Simulation summary

With r²SCAN, we obtain for TiZn2Sn in P4/mmm a heat of formation of -0.21 eV/atom.

With PET-OMat-S (machine-learned potential), we obtain for Mg4Zn2S4TeSe in Cm an atomic volume of 24.3 Å³/atom.

Calculations on Ti3Ru in P4/mmm with GGA-PBEsol yield a N(E) within ~0.2 eV of EF of 1.256 states/eV per atom, an average vF of 2.888 10⁵ m/s, a direction-averaged Drude plasma frequency of 4.692 eV, an ab-plane unscreened plasma frequency of 5.002 eV, a Drude plasma energy ħω_p along the c axis of 4.001 eV and a product of resistivity and electron mean free path, averaged over directions of 7.943 10⁻¹⁶ Ω m².

Calculations on YAsO₃ in R3m with LDA yield a polycrystalline transverse sound velocity of 2.289 km s⁻¹ and a ΘD (elastic) of 302.1 K.

Calculations on Ti₃Sn in Pm-3m ((001) biaxial strain, ε = -0.8%) with BEEF-vdW yield a theoretical band gap Eg of 0.00 eV.

Calculations on B₅AlAs₂Sb₄ in P3m1 with r²SCAN yield an atomic volume of 18.2 Å³/atom.

With PET-OMat-S (machine-learned potential), we obtain for Sr₃VO₄ in P2/c a bulk modulus B0 of 94 GPa.

Calculations on ZrTiClF₅ in I4mm with GGA-PBEsol (remark: not the ground state) yield a net magnetization of 0.25 μ_B/atom.